Computed values

| formula | space group | system | functional | theoretical band gap E_g [eV] |
|---|---|---|---|---|
| β-cesium lead tribromide | - | +2.4% biaxial (001) strain at constant perpendicular cell length | HSE06 | 2.7 |
| Sn3Si4Ge7 | R3m | R3m order with 43% unlike pairs | PBEsol | 0.0 |
| Nb3Mo3SiGe | #146 | - | r2SCAN | 0.0 |
| Au4In4TeSe7 | #6 | - | HSE06 | 2.2 |